First-principles data

DFT-r2SCAN predicts that the Al vacancy on Ca-terminated C15 Al2Ca(111) (top atoms shifted to the lowest form found in the cut's own cell) (remark: not checked against measurements; uses lower magnetic states in which it wasn't relaxed; this form of the face wouldn't be stable in equilibrium) has an effective energy of formation at 300 °C with respect to the bulk stoichiometric crystal of 1.41 eV.

RPBE predicts that the La vacancy on Al/La-terminated C15 Al2La(111) (top atoms rearranged into the most stable geometry found in the bulk-terminated surface cell) (remark: not checked against measurements; a lower form of the defect may exist) has an effective energy of formation at 300 °C with respect to the bulk stoichiometric crystal of 1.60 eV.

DFT-PBEsol predicts that the Si adatom on Si-terminated C40 NbSi2(10-12) (ideal cut, lowest-energy termination) (remark: not checked against measurements; this ideal face wouldn't be stable in equilibrium) has an effective energy of formation at 300 °C with respect to the bulk stoichiometric crystal of 0.00 eV.

RPBE gives V_Ni in Al3Ni in Pnma, #62 (remark: the same calculation in r2SCAN missed its lab check on diffusion in compounds) a defect formation energy (effective), E_f^eff, for the on-stoichiometry crystal at 300 °C of 0.97 eV.

DFT-r2SCAN gives the Zr vacancy on Al-terminated D023 Al3Zr(112) (bulk-truncated surface, most stable termination) (remark: not checked against measurements) an effective energy of formation at 300 °C with respect to the bulk stoichiometric crystal of 1.29 eV.

RPBE gives the molybdenum adatom on the aluminum-terminated (201) face of Al8Mo3 in the C2/m structure (lowest-energy p(1×1) displacement pattern found for the top atoms, Miller indices for β = 101°) (remark: not checked against measurements; a lower form of the defect may exist; this form of the face wouldn't be stable in equilibrium) an effective energy of formation at 300 °C with respect to the bulk stoichiometric crystal of 0.67 eV.

DFT-r2SCAN gives the Al adatom on Al/Cu-terminated θ-CuAl2(101) (top atoms rearranged into the most stable geometry found in the bulk-terminated surface cell) (remark: not checked against measurements; this form of the face wouldn't be stable in equilibrium) an effective energy of formation at 300 °C with respect to the bulk stoichiometric crystal of 0.61 eV.

DFT-r2SCAN predicts that Hf-Si divacancy in HfSi2 in Cmcm (remark: this method missed its lab check on diffusion in compounds) has a defect formation energy (effective), E_f^eff, for the on-stoichiometry crystal at 300 °C of 1.62 eV.

DFT-PBEsol gives the Ru adatom on Al/Ru-terminated Os2Al3-type Ru2Al3(110) (ideal cut) (remark: not checked against measurements; its lowest form is Ru on Al's site plus Al adatom; this ideal face wouldn't be stable in equilibrium; uses lower magnetic states in which it wasn't relaxed) an effective energy of formation at 300 °C with respect to the bulk stoichiometric crystal of 1.37 eV.

RPBE gives surface V_Si on LuSi(001) (CrB prototype, Lu/Si termination) (unreconstructed surface) (remark: not checked against measurements; this ideal face wouldn't be stable in equilibrium) an effective energy of formation at 300 °C with respect to the bulk stoichiometric crystal of 0.92 eV.

DFT-PBEsol predicts that the aluminum adatom on the mixed aluminum–zirconium-terminated (10-11) face of Zr4Al3 in the P6/mmm structure (top atoms rearranged into the most stable geometry found in the bulk-terminated surface cell) (remark: not checked against measurements) has an effective energy of formation at 300 °C with respect to the bulk stoichiometric crystal of 0.98 eV.

RPBE predicts that V_Al in Al2Lu in Fd-3m, #227 (remark: the same calculation in r2SCAN missed its lab check on diffusion in compounds) has a defect formation energy (effective), E_f^eff, for the on-stoichiometry crystal at 300 °C of 1.46 eV.

RPBE gives V_Rh in RhSi in Pnma, #62 (remark: the same calculation in r2SCAN missed its lab check on diffusion in compounds) a defect formation energy (effective), E_f^eff, for the on-stoichiometry crystal at 300 °C of 1.96 eV.

RPBE predicts that the Si adatom on Rh-terminated Pnma Rh2Si(100) (bulk-truncated surface, most stable termination) (remark: not checked against measurements) has an effective energy of formation at 300 °C with respect to the bulk stoichiometric crystal of 1.39 eV.

DFT-PBEsol predicts that the Zr vacancy on Si/Zr-terminated CuAl2-type Zr2Si(211) (ideal cut, lowest-energy termination) (remark: not checked against measurements; its lowest form is Si vacancy plus Si on Zr's site; this ideal face wouldn't be stable in equilibrium) has an effective energy of formation at 300 °C with respect to the bulk stoichiometric crystal of 0.34 eV.

RPBE predicts that V_Si in Ru2Si in Pnma, #62 (remark: the same calculation in r2SCAN missed its lab check on diffusion in compounds; its lowest form is Ru vacancy plus Ru on Si's site) has a defect formation energy (effective), E_f^eff, for the on-stoichiometry crystal at 300 °C of 2.11 eV.

RPBE gives the Al vacancy on Al-terminated D513 Cu2Al3(0001) (unreconstructed surface) (remark: not checked against measurements; another, rearranged cut of this plane is lower; this ideal face wouldn't be stable in equilibrium) an effective energy of formation at 300 °C with respect to the bulk stoichiometric crystal of 1.11 eV.

DFT-r2SCAN gives V_Al in Al6Re in Cmcm, #63 (remark: this method missed its lab check on diffusion in compounds) a defect formation energy (effective), E_f^eff, for the on-stoichiometry crystal at 300 °C of 1.25 eV.

RPBE predicts that the Ca vacancy on Al-terminated I4/mmm Al4Ca(112) (bulk-truncated surface, most stable termination) (remark: not checked against measurements) has an effective energy of formation at 300 °C with respect to the bulk stoichiometric crystal of 0.75 eV.

DFT-PBEsol predicts that the Si adatom on a CrB-type YSi(001) surface terminated by both Si and Y atoms (unreconstructed surface) (remark: not checked against measurements; this ideal face wouldn't be stable in equilibrium) has an effective energy of formation at 300 °C with respect to the bulk stoichiometric crystal of -0.25 eV.

DFT-PBEsol gives the Ta atom adsorbed on the Al-terminated (101) surface of D0_22 Al3Ta (bulk-truncated surface, most stable termination) (remark: not checked against measurements; its lowest form is Ta on Al's site plus Al adatom; this ideal face wouldn't be stable in equilibrium) an effective energy of formation at 300 °C with respect to the bulk stoichiometric crystal of 0.25 eV.

DFT-r2SCAN gives Ta_Si–V_Si defect complex in Ta2Si in I4/mcm, #140 (remark: this method missed its lab check on diffusion in compounds) a defect formation energy (effective), E_f^eff, for the on-stoichiometry crystal at 300 °C of 5.33 eV.

DFT-PBEsol gives an adsorbed Al atom on the Al termination of C15 Al2Sc(111) (bulk-truncated surface, most stable termination) (remark: not checked against measurements) an effective energy of formation at 300 °C with respect to the bulk stoichiometric crystal of 0.77 eV.

DFT-PBEsol gives the Al adatom on Al-terminated A15 Mo3Al(210) (ideal cut, lowest-energy termination) (remark: not checked against measurements; this ideal face wouldn't be stable in equilibrium) an effective energy of formation at 300 °C with respect to the bulk stoichiometric crystal of -1.06 eV.

DFT-r2SCAN predicts that the Ti adatom on Si/Ti-terminated FeB-type TiSi(001) (ideal cut, lowest-energy termination) (remark: not checked against measurements; its lowest form is Ti on Si's site plus Si adatom; may include the magnetism of the slab's underside; uses lower magnetic states in which it wasn't relaxed; this ideal face wouldn't be stable in equilibrium) has an effective energy of formation at 300 °C with respect to the bulk stoichiometric crystal of 1.50 eV.

DFT-r2SCAN predicts that V_Al in AuAl in P2_1/m, #11 (beta = 92°) (remark: this method missed its lab check on diffusion in compounds) has a defect formation energy (effective), E_f^eff, for the on-stoichiometry crystal at 300 °C of 0.79 eV.

DFT-r2SCAN gives Zr_Si–V_Si defect complex in ZrSi2 in Cmcm, #63 (remark: this method missed its lab check on diffusion in compounds) a defect formation energy (effective), E_f^eff, for the on-stoichiometry crystal at 300 °C of 4.39 eV.

DFT-r2SCAN predicts that Al vacancy in ScAl in Pm-3m (remark: this method missed its lab check on diffusion in compounds) has a defect formation energy (effective), E_f^eff, for the on-stoichiometry crystal at 300 °C of 0.94 eV.

DFT-r2SCAN predicts that V_Ti in Al2Ti in Cmmm, #65 (in the setting with a < b) (remark: this method missed its lab check on diffusion in compounds; uses lower magnetic states in which it wasn't relaxed) has a defect formation energy (effective), E_f^eff, for the on-stoichiometry crystal at 300 °C of 1.42 eV.

DFT-PBEsol gives interstitial Si in ZrSi in Cmcm (remark: not checked against measurements) a defect formation energy (effective), E_f^eff, for the on-stoichiometry crystal at 300 °C of 4.43 eV.

DFT-PBEsol gives the Al adatom on Y-terminated C15 Al2Y(100) (ideal cut, lowest-energy termination) (remark: not checked against measurements; this ideal face wouldn't be stable in equilibrium) an effective energy of formation at 300 °C with respect to the bulk stoichiometric crystal of 0.26 eV.

RPBE predicts that Sc_i in ScSi in Cmcm, #63 (remark: not checked against measurements) has a defect formation energy (effective), E_f^eff, for the on-stoichiometry crystal at 300 °C of 5.58 eV.